GaN in the flat-layer P6_3/mmc-type hexagonal structure (planarity imposed), with Mg on 4.17% and Ti on 4.17% of cation sites, relaxed lattice parameters and positions (zero stress), one Ga$_{44}$Mg$_2$Ti$_2$N$_{48}$ SQS, no configurational averaging by LDA (remark: not checked against measurements) → a-axis length 3.295 Å, lattice constant c 4.628 Å